Simulation summary

With r²SCAN ΔSCF on r²SCAN+rVV10 geometries, we obtain for a surface Hf atom (bonded to 6 O; 0.9 Å below the adsorbate-free surface's top heavy atom) beside reacted H2O2 (split into HO2 (on Hf) and H (on O)) on bare monoclinic HfO2(001) (coverage 0.95 per nm²) (remark: its lab check passed, but had no case like this; the surface is metastable, as it has a lower form; other products may be lower; less sure for a transition metal in a compound) a XPS chemical shift of Hf 4f7/2 from the substrate component of 0.05 eV, a Hf 4f7/2 core-level shift excluding final-state screening, relative to the same line of the substrate of -0.16 eV and a core-hole screening contribution to the Hf 4f7/2 BE shift relative to the substrate signal of 0.21 eV.